Within r2SCAN with HSE06's shift, a-Ta22.2Zr7.4O70.4 (remark: a learned potential made the glass) is found to have a calculated Tauc gap of 4.649 eV and a refractive index at 633 nm of 2.132.
Within r2SCAN with HSE06's shift, a-HZO (Zr:Hf = 90:10) (remark: a learned potential made the glass) is found to have a calculated Tauc gap of 5.123 eV and a refractive index at 633 nm of 2.216.
Within r2SCAN with HSE06's shift, a-Zr19Nb8.5Al5.2O67.2 (remark: a learned potential made the glass) is found to have a calculated Tauc gap of 4.386 eV and a refractive index at 633 nm of 2.150.
a-Sn22.7W6.2Zn3.6O67.5 was studied in r2SCAN with HSE06's shift (remark: a learned potential made the glass), where its calculated Tauc gap equals 3.261 eV and its refractive index at 633 nm equals 2.085.
Within r2SCAN with HSE06's shift, a-Si36.2Zr4.9O11.8N47.1 (remark: a learned potential made the glass) is found to have a calculated Tauc gap of 3.868 eV and a refractive index at 633 nm of 2.043.
Within r2SCAN with HSE06's shift, a-B25.3K12.2Si6.1O56.3 (remark: a learned potential made the glass) is found to have a calculated Tauc gap of 6.713 eV and a refractive index at 633 nm of 1.471.
a-Si32.5Na1.7O65.8 was studied in r2SCAN with HSE06's shift (remark: a learned potential made the glass), where its calculated Tauc gap equals 7.664 eV and its refractive index at 633 nm equals 1.488.
a-Al20.1Hf13.8Y3.4O62.8 was studied in r2SCAN with HSE06's shift (remark: a learned potential made the glass), where its calculated Tauc gap equals 5.809 eV and its refractive index at 633 nm equals 1.879.
Within r2SCAN with HSE06's shift, amorphous Hf66Al19Ti15 oxide (remark: a learned potential made the glass) is found to have a calculated Tauc gap of 4.345 eV and a refractive index at 633 nm of 2.078.
amorphous Si81P19 oxide was studied in r2SCAN with HSE06's shift (remark: a learned potential made the glass), where its calculated Tauc gap equals 7.910 eV and its refractive index at 633 nm equals 1.481.
Within r2SCAN with HSE06's shift, a-Hf17.7Si15.7O66.7 (remark: a learned potential made the glass) is found to have a calculated Tauc gap of 5.787 eV and a refractive index at 633 nm of 1.804.
Within r2SCAN with HSE06's shift, a-La14.5Nb13.4Ba8.3O63.7 (remark: a learned potential made the glass) is found to have a calculated Tauc gap of 4.858 eV and a refractive index at 633 nm of 1.980.